First-principles data

[r2SCAN meta-GGA] Mo2C (Pbcn): average volume per atom = 12.4 Å^3/atom